First-principles data

Task: estimate the DFT (r2SCAN) result for monoclinic MnTiVSe4 (Cm, #8) (++−− spin pattern) (remark: doubtful: the run may have ended in a false, metastable or unconverged electronic or spin state).
Answer: magnetization M 0.00 μB/atom